Simulation summary

At the PBE level, the (11-20) face of ordered In0.5Al0.5Sb (space group R3m) (6.8 Å film) shows an EA of 4.58 eV.